Computed values

* heavily tin-doped GaSb (F-43m, 1.1×10²¹ dopant atoms/cm³ on 6.25% of the gallium sites), periodic array of neutral dopants, at the undoped r2SCAN+rVV10 lattice, no spin-orbit coupling: TASK on r2SCAN geometries (remark: not checked against measurements) energy of the L valley above the CBM (undoped) 0.225 eV, change from undoped to doped in the band-edge-referenced energy of the L conduction valley -0.009 eV, conduction valley offset ΔE$_Δ$ from the band edge at k/k$_X$ = 0.81 in the undoped crystal 0.683 eV, doping-induced change in the Δ-valley energy (k = 0.81 ΓX) relative to the conduction band edge -0.109 eV
* wurtzite aluminium nitride [P6$_3$mc], substitutional B on the Al site adjacent to substitutional Sc on the Al site (B$_{Al}$–Sc$_{Al}$), in its lowest form at each charge: r²SCAN (remark: not checked against measurements) V$_{rel}$ (q = +1, E$_F$ = VBM) 2.7 Å3, ΔV$_{rel}$ (q = +1, E$_F$ = E$_C$) 9.4 Å3, dE_f/dε_∥ ((001) biaxial strain, tension positive, charge state +1, E$_F$ = E$_{VBM}$) -12 meV/%, rate of change of the formation energy with uniaxial-stress tensile strain along [100], q = +1, Fermi energy at the valence band edge, lowest value over orientations -39 meV/%, strain coefficient of the formation energy (tension positive) for uniaxial loading along [100] with free lateral relaxation, most positive over orientations, charge +1, Fermi level at E$_V$ 65 meV/%
* addition of C$_3$H$_4$O$_4$ to [As(C$_3$H$_2$O$_4$)(OH)$_4$]⁻ in water to give [As(C$_3$H$_3$O$_4$)$_2$(OH)$_4$]⁻, ligand, in any protonation state: malonate: PBE0-D3(BJ)/SMD//B3LYP-D4 with 12 explicit outer waters (remark: not checked against measurements, and ωB97M-V/SMD's mean absolute error on binding constants is 2.5 log units) log K value for the reaction at 25 °C -3.6
* the reaction Ir(Me-amd)(CO)2* → Ir(CH3NC(CH3)NCH2)(CO)2* + H* on Ir(111) precovered with 6.2 CH3 per nm², 1.61 nm² cell, Me-amd: N,N'-dimethylacetamidinate: r2SCAN+rVV10//rev-vdW-DF2 (remark: the same calculation in rev-vdW-DF2 missed its lab check on clean surfaces' barriers) activation barrier relative to the adsorbed reactant 0.79 eV, transition-state level on the energy profile, with the gas-phase reactant as zero -1.60 eV, coverage-induced shift of the transition-state energy from its clean-surface value, both relative to the gas phase 1.95 eV
* regular Si–Si bond with a single additional H atom, near the SiO$_2$/Si-strained Si$_{0.75}$Ge$_{0.25}$(001) interface, 1.6 Å into the Si0.75Ge0.25 from interface 1: HSE06 (remark: one site in one model; not checked against measurements) binding energy E$_b$ referenced to an isolated H atom, positive for a bound state, with the defect charge unchanged at +1 2.68 eV, H binding energy E$_b$ (free-atom reference, E$_F$ at the Si$_{0.75}$Ge$_{0.25}$ VBM, positive = bound) 1.56 eV, E$_b$ vs. free H atom (E$_F$ = E$_v$ + E$_g$/2 in Si$_{0.75}$Ge$_{0.25}$, > 0 if bound) 1.10 eV
* β-phase Si$_3$N$_4$(0001), clean and reconstructed, recoil ejection of Si from the surface, kick along the outward normal to the Si atom, which has 3 Si-N bonds to the surface and lies 0.66 Å below the highest atom, 1.50 nm² cell at 0 K: r2SCAN molecular dynamics (remark: not checked against measurements; a weaker kick sends it skimming sideways, and might free it in the end) threshold recoil energy at which the Si leaves as SiN 17.4 eV
* baddeleyite-type hafnium dioxide, substitutional Ba on the Hf site adjacent to substitutional Nb on the Hf site (Ba$_{Hf}$–Nb$_{Hf}$), charge 0, spin 1/2, about C1 symmetry, nucleus: Hf with 7 O at 2.03 to 2.22 Å, 2.17 Å from the atom with the most spin: r2SCAN on HSE06 geometries (remark: this charge is never the stable one; the isotropic part lacks core polarization) Hf-177 isotropic HFCC -9.81 MHz, ¹⁷⁷Hf dipolar HFC A$_{dip}$ (A∥ = A$_{iso}$ + 2A_dip) -0.56 MHz
* 4H-carborundum, substitutional Al on the Si site adjacent to substitutional Be on the Si site (Al$_{Si}$–Be$_{Si}$), 4H polytype, charge 0, spin 1/2, on the hexagonal site of Si and the quasi-cubic site of Si, about Cs symmetry: r2SCAN on HSE06 geometries (remark: the ground state is unsure; may be spin-contaminated) sum of Al atomic spin populations 0.00 electrons, sum of Be atomic spin populations 0.07 electrons, sum of C atomic spin populations 0.90 electrons, sum of Si atomic spin populations 0.04 electrons